Computed values

## chromium manganese telluride CrMn₃Te₈ [R3̄m], two-dimensional (2D) nanosheet, number of layers: 2
HSE03 results
remark: doubtful: this k-mesh is coarse for a metal
work function: 5.1 eV

## (101) Mn₂GeSe₄ surface [I4̄2m], 15.2-Å-thick slab
DFT (LDA) results
remark: not the ground state
largest spin moment on one atom: 4.174 μB

## BaPdIn intermetallic [C2/m], (001) surface, 22.8-Å-thick slab
DFT-r2SCAN results
surface energy: 0.5 J/m²

## MnCo₂Sn intermetallic [P4/mmm], neutral point defect Co_Mn, 32-atom host supercell, chemical potentials taken from the elemental phases
PET-OMat-S (machine-learned potential) results
formation energy: 0.7 eV

## K2NiF4-type dicalcium silicate, point defect Pd_Si, on 1 of 5 sublattice sites
TASK results
remark: doubtful
calculated widest gap near the Fermi level: 3.137 eV

## (101) Hg₂SiTe₄ surface [I4̄2m], 5.6-Å-thick slab
DFT-r2SCAN results
ionization energy: 5.5 eV

## Al₂PtRh₂IrMn₂ [P4̄m2]
WC results
density of states within about 0.4 eV of the Fermi level: 0.384 states/eV per atom
spin polarisation near the Fermi level: 41.60 %
largest spin moment on one atom: 3.543 μB

## hafnium tantalum carbide HfTaC₂ [P4/nmm], (110) surface, 11.3-Å-thick slab
SG4 results
remark: doubtful: it includes the strain energy of another functional's geometry
surface energy: 1.9 J/m²

## V₂WFe intermetallic [Fm3̄m], (110) surface, 6.2-Å-thick slab
DFT-r2SCAN results
remark: doubtful
magnetic moment: 0.1 μB per atom

## Hf₂CoNi intermetallic [P4/mmm]
DFT-PBEsol results
density of states within about 0.4 eV of the Fermi level: 0.967 states/eV per atom

## BaPd₂Al₉ intermetallic [P6/mmm], neutral point defect V_Pd, 24-atom host supercell, chemical potentials taken from the elemental phases
SevenNet-0 (machine-learned potential) results
formation energy: 2.2 eV

## lanthanum cadmium aluminum sulfide La₃CdAlS₇ [P6₃], neutral point defect Cd_La, supercell size: 24 atoms
AM05 results
calculated widest gap near the Fermi level: 2.107 eV
calculated gap between filled and empty levels: 0.000 eV